DFT results

We ran derived from HSE06, and from the study of self-trapping (r2SCAN+rVV10, with the carrier's self-interaction removed), with any spin-orbit correction on orthorhombic Rb2C2O4 in Pbam, No. 55 and found that its calculated energy gap, corrected for any spin-orbit coupling, minus the depth of the self-trapped hole (STH) state measured from the VBM is 1.49 eV.
When orthorhombic PdCa3As2 in Pnma, No. 62 is calculated with r2SCAN+rVV10, the D_calc is 4.39 g/cm³, the energy above the lowest-energy combination of other phases is -7 meV per atom and the cohesive energy of the solid is 4.09 eV/atom.
When monoclinic Mo3Rb2O10 in C2/c, No. 15 is calculated with the Bethe-Salpeter equation (on r2SCAN's bands), the Eb^BSE (lowest singlet exciton) is 2.421 eV, the energy offset ΔE of the lowest optically bright exciton from the lowest singlet state is 793 meV, the energy spacing from the lowest singlet exciton (S1) to the first nondark one is 3 meV, the total oscillator strength of the first bright excitonic transition is 0.32 per nm³, the oscillator strength of the first bright exciton along its strongest polarization direction is 1.0 per nm³ and the singlet–triplet energy gap ΔEST is 360.9 meV.
We ran the study of adsorption in HSE06+D4 (starting from r2SCAN's structures) on the rhombohedral Hf2CN (01-18) surface in R-3m, No. 166 and found that its ΔE_H* (HSE06+D4) is -0.35 eV.
We ran r2SCAN+rVV10 on tetragonal ordered MgSn0.5Si0.5As2 in I-4, No. 82 and found that its hydrogenic donor binding energy is 17.0 meV, its orbit radius of a donor electron in the hydrogenic model is 36.7 Å and its static dielectric constant for point-charge screening is 11.5.
We ran r²SCAN on the cubic IrSbTe (100) surface in P2_13, No. 198 and found that its specific surface energy is 1.05 J/m2.
We ran r²SCAN on cubic Co3Fe5 in Im-3m, No. 229 and found that its maximum atomic magnetic moment μ_max is 2.96 μB, its μ0M is 2.43 T, its absolute value of the spin polarization at EF is 9 % and its energy of the lowest non-ferromagnetic order relative to the ferromagnetic state is 217 meV per magnetic atom.
When rhombohedral Ta3C2 in R-3m, No. 166 (treated as non-magnetic) is calculated with r²SCAN, the D_calc is 14.78 g/cm³, the cohesive energy of the solid is 8.53 eV/atom and the density of states at the Fermi level is 0.22 per eV per atom.
When Cd4Sn4O11 in P1 is calculated with r²SCAN, the D_calc is 7.44 g/cm³, the energy above the lowest-energy combination of other phases is 83 meV per atom and the cohesive energy of the solid is 4.03 eV/atom.
When the monoclinic RuTa11Si24 (21-1) surface in C2, No. 5 is calculated with GGA-PBEsol, the specific surface energy is 2.16 J/m2.
When PdAsS in P213 is calculated with r2SCAN+rVV10, with faces that a learned potential relaxed and DFT didn't, the energy of formation of a 5 nm nanocrystal based on surface slabs optimised with an ML potential instead of DFT is -0.305 eV/atom.
When the orthorhombic NbBiO4 (010) surface in Pbcn, No. 60 is calculated with r2SCAN+rVV10, the EA (semi-local DFT) is 3.13 eV and the semilocal IP is 5.96 eV.
We ran r²SCAN on the triclinic Ta3Bi7O18 (001) surface in P1, No. 1 and found that its specific surface energy is 0.60 J/m2.
We ran HSEsol on pyrochlore Ti2Y2O7 and found that its calculated bandgap energy is 4.57 eV.
When monoclinic Al2Ca3P4 in C2/c, No. 15 is calculated with HSE06 with spin-orbit coupling, the difference between the direct and fundamental band gaps (HSE06+SOC) is 0.00 eV and the decrease in the HSE06 bandgap on including SOC is 0.00 eV.
When the orthorhombic PbB4O7 (100) surface in Pmn2_1, No. 31 is calculated with r²SCAN, the specific surface energy is 0.90 J/m2.
We ran r²SCAN on the tetragonal ordered Ba0.5Sr0.5TiO3 (100) surface in P4/mmm, No. 123 and found that its specific surface energy is 1.18 J/m2.
We ran the study of a defect (r2SCAN+rVV10, against HSE06's band edges) on V on Sb's site in Sb8Se9S3 in P-1 and found that its E_form (mid-gap Fermi level, growth conditions favoring the defect) is 1.30 eV.
We ran r²SCAN on K2Te2O5 in C2/c and found that its electron polaron level depth (E_CBM − ε_pol) is 1.61 eV, its EST (electron) is 0.68 eV and its depth of the small electron polaron state localised on tellurium is 1.61 eV.
We ran r2SCAN+rVV10 on orthorhombic CsScSe2O6 in Pnma, No. 62 and found that its magnetization M is 0.00 μ_B/atom.
We ran r2SCANh on tetragonal ordered MgIn0.125Al1.875GeN4 in I-4, No. 82 and found that its calculated bandgap energy is 4.45 eV.
When Ga4SnAs2S in I-42m is calculated with r2SCAN+rVV10, the formation energy per atom is -0.34 eV/atom.
We ran r²SCAN on the orthorhombic Sn3Cd3Sm2 (112) surface in Pmmm, No. 47 (remark: on (112), O next to Sm, H to Sm and Sn) and found that its r2SCAN H2O* dissociation barrier is 0.73 eV, its r2SCAN energy of H2O fragments coadsorbed on neighboring sites is -1.16 eV and its transition-state energy ETS for dissociative adsorption of H2O (r²SCAN) is -0.128 eV.
When wurtzite-derived CdGeN2 is calculated with HSE06 with spin-orbit coupling where it matters, at 300 K, the electron density-of-states effective mass (HSE06) is 0.19 m_e.